formula; case; method; remark; result
w-aluminium nitride; B at the Al position next to Si at the Al position, charge 0, spin 1/2, about C1 symmetry, nucleus: Al with 4 N at 1.88 to 1.94 Å and 1 B at 2.46 Å, 2.46 Å from the atom with the most spin; DD-PBE0 on HSE06 geometries; -; "²⁷Al C_Q -2.09 MHz; integrated spin magnetization in the atom's Voronoi volume 0.072 electrons"
θ-aluminum(III) oxide; F at the O position next to Ga at the Al position, charge 0, spin 1/2, on the Al site with 4 O at a mean 1.77 Å and the O site with 3 Al at a mean 1.83 Å, about Cs symmetry, nucleus: Al with 6 O at 1.82 to 2.02 Å, 3.25 Å from the atom with the most spin, mean of 2 alike; hybrid DFT (HSE06); this charge is never the stable one; "²⁷Al C_Q -4.98 MHz; η_EFG 0.84; integrated spin magnetization in the atom's Voronoi volume 0.005 electrons; N_s↑ − N_s↓ in the atom's PAW sphere 0.002 electrons; integrated p spin density inside the atomic PAW sphere 0.002 electrons; d contribution to the site's PAW-sphere spin magnetisation 0.001 electrons"